DFT results

Compound; Case; Functional; Remark; −k_B d ln k_des/d(1/T) of the gaseous product at 250 °C [eV]; log10 of the desorption rate constant of the gaseous product in s⁻¹ at 250 °C
amorphous SiO2 surface with an OH density of 4.1 nm⁻²; reaction O-H* + Ir(MeCp)(chd) → O-Ir(chd)* + MeCpH (Ir(MeCp)(chd) = (1,3-cyclohexadiene)(methylcyclopentadienyl)iridium), surface cell area 1.45 nm², p = 10 Pa; transition-state theory on ωB97M-V//r²SCAN+rVV10; "not checked against measurements; one patch of a glass that a learned potential made; the slab has a lower form"; 1.31; 6.1